Computed values

SrHfAs₂ (R-3m, #166) / DFT-r2SCAN / quadrupole coupling size (Hf) 314 MHz / highest NQR line (Hf) 67.4 MHz / field gradient Vzz (As) -1.59 ×10²¹ V/m² / field gradient's asymmetry (As) 0.00 / quadrupole coupling size (As) 11.9 MHz / highest NQR line (As) 5.97 MHz
Fe₅Co₃ (P4/mmm, #123) / DFT-r2SCAN / nearest neighbours (Fe–Co) 2.45 Å / nearest neighbours (Fe–Fe) 2.47 Å
LaMgAu₄In₂ (R-3m, #166) / DFT-r2SCAN / field gradient Vzz (La) 1.26 ×10²¹ V/m² / field gradient's asymmetry (La) 0.00 / quadrupole coupling size (La) 6.30 MHz / highest NQR line (La) 1.35 MHz / field gradient Vzz (Mg) 0.97 ×10²¹ V/m² / field gradient's asymmetry (Mg) 0.00
Rb₂CaP₄O₁₂ (I-4, #82) / DFT-r2SCAN / r2SCAN gap without the coupling 6.54 eV
Tb₃Ni₆Al₂ (Im-3m, #229) / DFT-r2SCAN / quadrupole coupling size (Al) 6.90 MHz / highest NQR line (Al) 2.07 MHz
K2Ta2O3F6 (Pnma) / r²SCAN shifted to the HSE06 gap / refractive index at long wavelengths 1.64 / electronic permittivity 2.69 / refractive index at 589 nm 1.66 / birefringence at long wavelengths 0.030 / birefringence at 589 nm 0.036 / Abbe number 39
CsMnRuCl₆ (P312, #149) / r²SCAN+U+rVV10 / nearest neighbours (Ru–Cl) 2.37 Å / nearest neighbours (Mn–Cl) 2.53 Å / nearest neighbours (Cs–Cl) 3.41 Å
Ti₂FeRh₅ (Pbam, #55) / DFT-r2SCAN / nearest neighbours (Fe–Rh) 2.53 Å / nearest neighbours (Ti–Rh) 2.62 Å